Calculated properties

1. VWSe4, sheet: DFT-PBE mean distance to the nearest neighbour 2.521 Å, height between the outermost atoms 3.667 Å, lattice constant a 3.238 Å, lattice constant b 5.990 Å, mean distance from the V site to its 8 nearest neighbours 2.611 Å
2. 3C-carborundum, +1.2% shear strain between [001] and [110]: DFT-PBE mean distance to the nearest neighbour 1.893 Å, shortest distance from Si to its first shell of neighbours 1.893 Å, longest distance from Si to its first shell of neighbours 1.906 Å
3. Cs2HgO2 (I4/mmm), +2% biaxial strain in the (001) plane, other dimensions held: DFT-PBE mean distance to the nearest neighbour 2.366 Å, shortest distance from O to its first shell of neighbours 2.004 Å, longest distance from O to its first shell of neighbours 2.004 Å
4. layered hexagonal aluminium nitride (P63/mmc, hexagonal), +2.4% uniaxial strain along [0001], other dimensions held: DFT-PBE mean distance to the nearest neighbour 1.912 Å, shortest distance from N to its first shell of neighbours 1.912 Å, longest distance from N to its first shell of neighbours 2.144 Å
5. InGa2AlP4 (Pm, monoclinic), +1.5% biaxial strain in the (010) plane, other dimensions held: DFT-PBE mean distance to the nearest neighbour 2.427 Å, shortest distance from Al to its first shell of neighbours 2.387 Å, longest distance from Al to its first shell of neighbours 2.466 Å
6. spinel MnTi2O4, +1.5% uniaxial strain along [110], other dimensions held: DFT-PBEsol mean distance to the nearest neighbour 2.004 Å, shortest distance from Mn to its first shell of neighbours 1.988 Å, longest distance from Mn to its first shell of neighbours 1.989 Å
7. In3GaN4 (P3m1, trigonal), +1.6% uniaxial strain along [0001], other dimensions held: DFT-PBE mean distance to the nearest neighbour 2.109 Å, shortest distance from N to its first shell of neighbours 1.967 Å, longest distance from N to its first shell of neighbours 2.224 Å
8. GaScO3 (P1, triclinic), on the lattice of GaAlO3: DFT-PBEsol mean distance to the nearest neighbour 1.957 Å, mean distance from the Sc site to its first shell of neighbours 2.134 Å